Computed values

crystal; space group; case; method; remark; result
Ga2S2Te; I41md; Hf replacing Ga (Hf_Ga), 1/16 substitution; TASK; -; "calculated max. energy gap near E_F 1.993 eV; calculated gap between the highest occupied and lowest unoccupied levels 0.677 eV"
GeIrLa; P213; -; DFT-LDA; -; electronic density of states near the Fermi level (within about 0.4 eV) 0.416 states/eV per atom
AlIrRuZr; F-43m; -; SG4; -; "arithmetic mean of the Voigt and Reuss shear moduli 119.1 GPa; Hill Young's modulus E_H 303.8 GPa; C11 387.1 GPa; C12 144.3 GPa; C44 117.7 GPa; Poisson's ratio (Hill) 0.275"
Cu2O3Sr; Cmmm; Lu replacing Sr (Lu_Sr), 1/6 substitution; r2SCAN meta-GGA; -; electronic density of states near the Fermi level (within about 0.4 eV) 0.312 states/eV per atom
AlAsGaN(1 0 0) surface; Pmn21; 8.7 Å thin film; mBEEF; -; E_vac − E_CBM 3.83 eV
AgCu5; P4/mmm; -; EAM (force field); -; mean atomic volume 12.8 Å3/atom
MnFePt4Ga2; P4/mmm; -; DFT (PBEsol); -; "electronic density of states near the Fermi level (within about 0.4 eV) 0.595 states/eV per atom; spin polarisation in the vicinity of the Fermi level -53.10 %; largest atomic spin magnetic moment 3.686 μ_B"
Al4In4P5Sb3; Pm; neutral P on the Sb site (P_Sb) (next to 1 Al and 3 In), 64-site supercell; DFT (PBEsol); -; "calculated max. energy gap near E_F 0.283 eV; calculated gap between the highest occupied and lowest unoccupied levels 0.283 eV"
AcCsS2; R-3m; As replacing S (As_S), 1/14 substitution; r2SCAN meta-GGA; -; substitutional energy 3.30 eV
CuHg2InSe4; Cm; -; DFT (PBEsol); -; "arithmetic mean of the Voigt and Reuss shear moduli 17.01 GPa; Hill Young's modulus E_H 46.10 GPa; Poisson's ratio (Hill) 0.355; longitudinal wave velocity of the polycrystalline aggregate 3.274 km s⁻¹; isotropic aggregate V_S 1.551 km s⁻¹; θ_D from elastic constants 174.7 K"
HfMgZn2(1 1 0) surface; Fm-3m; 6.9 Å thin film; r2SCAN meta-GGA; -; electronic density of states near the Fermi level (within about 0.2 eV) 0.501 states/eV per atom
BiScTe3; R3m; two-dimensional (2D) nanosheet, 1 ML; mTASK; doubtful; valence band maximum below the vacuum level 5.31 eV
AlC3Nb4 MAX phase; -; Co replacing Al (Co_Al), 16.7% Co substitution; r²SCAN+rVV10; -; "electronic density of states near the Fermi level (within about 0.4 eV) 0.290 states/eV per atom; spin polarisation in the vicinity of the Fermi level -16.21 %; total spin moment m_s of the cell 2.068 μ_B; largest atomic spin magnetic moment 2.070 μ_B"
InSbTe2; -; As replacing Te (As_Te) (5-fold site) in a sheet, 1/16 substitution; HSE06 hybrid DFT; -; vacuum work function 4.00 eV
Y3MnAl3Ge2; P-62m; (10-10) surface, 11.9 Å film; r2SCAN meta-GGA; not the ground state; vacuum work function 2.97 eV
Mo5Ag; P2/m; (100) surface, 10.7 Å film; DFT (PBEsol); -; surface energy 2.98 J/m2